| compound | symmetry | case | method | remark | result |
|---|---|---|---|---|---|
| tetragonal PdAg8 | I4/mmm, #139 | neutral Ag vacancy defect (Vac(Ag)) (next to 11 Ag and 1 Pd), 27 atoms per supercell | HSE06 | - | density of electronic states g(E) within roughly 0.4 eV on either side of the Fermi level 0.201 states/eV per atom |
| L12 Pt3In | Pm-3m | Bi substituting for In, 1 in 8 | HISS | - | density of electronic states g(E) within roughly 0.4 eV on either side of the Fermi level 0.482 states/eV per atom |
| rhombohedral Li2TeI6 | R-3, #148 | - | LDA | - | conduction-band effective mass 1.06 mₑ |
| tetragonal Ag2ZnSnS4 | I-42m, #121 | - | MACE-MPA-0 (machine-learned potential) | - | Voigt–Reuss–Hill shear modulus 16.73 GPa; aggregate Young's modulus Y (VRH) 45.34 GPa; elastic stiffness c11 59.81 GPa; elastic stiffness c12 45.75 GPa; elastic stiffness c13 46.79 GPa; elastic stiffness c33 73.61 GPa |
| SrCa3Pt2Cu2Al8 | Cm | - | PET-OMat-S (machine-learned potential) | - | formation energy per atom -0.58 eV per atom |
| monoclinic Y3Ru3Ga8 | C2/m, #12 | neutral Ga-on-Ru antisite defect (Ga(Ru)) (6-fold site), 28 atoms per supercell | HSE06 | - | density of electronic states g(E) within roughly 0.4 eV on either side of the Fermi level 0.385 states/eV per atom |
| tetragonal LiAg2SbSe4 | I-4, #82 | Cd-on-Ag substitution (Cd(Ag)) (site 2 of 2), substitution level 1/8 | MS0 | doubtful | total magnetic moment per cell 0.337 μB; maximum local spin moment 0.021 μB |
| tetragonal Ti2V2Ir(110) surface | I4/mmm, #139 | 8.6 Å thick film | r2SCAN | - | density of electronic states g(E) within roughly 0.2 eV on either side of the Fermi level 0.881 states/eV per atom |
| rhombohedral AgCu3Al3 | R3m, #160 | - | EAM (force field) | - | atomic volume 14.9 Å3/atom |
| Ni2GaP | - | (010) film, about 8 Å thick (on the ordered crystal's own axes), with Sb for the outermost P | OFR2 | - | electron work function 4.56 eV |
| monoclinic Co2PdPtNi8 | C2/m, #12 | - | PBEsol+DMFT | - | theoretical band gap 0.00 eV |
| tetragonal MgHgZn2S4 | I-42m, #121 | - | PBEsol | - | theoretical largest gap near EF 1.542 eV; theoretical E_LUMO − E_HOMO 1.542 eV |